Simulation summary

formula  case  functional  remark  0 K thermochemical threshold energy [eV]
dissociative electron attachment to gas-phase AgF2 yielding F⁻ and AgF  -  CCSD(T)//ωB97X-D3(BJ)  not checked against measurements  -1.43
dissociative electron attachment to gas-phase Ir(SiH3)(CO)3 producing Ir(SiH3)(CO)2⁻ and CO  -  B2GP-PLYP-D3(BJ)//ωB97X-D3(BJ)  not checked against measurements  -0.10
gas-phase ion-pair formation e⁻ + B(CH2SiMe3)Cl2 → BCl2⁻ + CH2SiMe3⁺ (rearranged) + e⁻  -  PBE0-D3(BJ)//ωB97X-D3(BJ)  not checked against measurements  9.76
the gas-phase dissociative electron attachment e⁻ + MgHEt → MgEt⁻ + H  -  ωB97M-V//ωB97X-D3(BJ)  not checked against measurements  2.14
gas-phase dissociative ionization e⁻ + tBuNH2 → tBu + NH2⁺ + 2 e⁻  parent molecule: tert-butylamine  r2SCAN-D4//ωB97X-D3(BJ)  -  14.27
gas-phase dissociative electron attachment e⁻ + Hf(MeCp)(NMe2)3 → Hf(MeCp)(NMe2)2⁻ + NMe2  -  r2SCAN-D4//ωB97X-D3(BJ)  not checked against measurements  3.59
dissociative electron attachment to gas-phase Nb(O)H yielding H⁻ and NbO  -  B2GP-PLYP-D3(BJ)//ωB97X-D3(BJ)  not checked against measurements  2.15
the gas-phase dissociative electron attachment e⁻ + SiCpCl2 → SiCpCl⁻ (rearranged) + Cl  -  B2GP-PLYP-D3(BJ)//ωB97X-D3(BJ)  not checked against measurements  2.03
the gas-phase dissociative ionization e⁻ + Al(NH2)2 → Al(NH2) + NH2⁺ + 2 e⁻  -  CCSD(T)//ωB97X-D3(BJ)  not checked against measurements  13.75
gas-phase dissociative electron attachment e⁻ + In(NMe2)3 → In(NMe2)2 + NMe2⁻  -  B2GP-PLYP-D3(BJ)//ωB97X-D3(BJ)  not checked against measurements  1.88
gas-phase dissociative ionization e⁻ + SiH2(OEt)2 → SiH2(OEt) + OEt⁺ (rearranged) + 2 e⁻  -  CCSD(T)//ωB97X-D3(BJ)  not checked against measurements  11.42
reaction SiI2(g) + e⁻ → SiI⁺(g) + I⁻(g) + e⁻  -  CCSD(T)//ωB97X-D3(BJ)  not checked against measurements  6.99
gas-phase dissociative electron attachment e⁻ + GeMe3(OCH2CF3) → GeMe3 + OCH2CF3⁻  -  PBE0-D3(BJ)//ωB97X-D3(BJ)  not checked against measurements  1.63
the gas-phase dissociative ionization e⁻ + SbCl3(NH3) → SbCl2(NH3)⁺ + Cl + 2 e⁻  -  r2SCAN-D4//ωB97X-D3(BJ)  not checked against measurements  10.00
the gas-phase dissociative ionization e⁻ + TaEt → Ta⁺ + C2H5 + 2 e⁻  -  B2GP-PLYP-D3(BJ)//ωB97X-D3(BJ)  not checked against measurements; an atom's spin-orbit lowering may be too small  9.94
gas-phase EI fragmentation pathway InF(NH2) + e⁻ → [InF]⁺ + NH2 + 2e⁻  -  B2GP-PLYP-D3(BJ)//ωB97X-D3(BJ)  not checked against measurements  10.81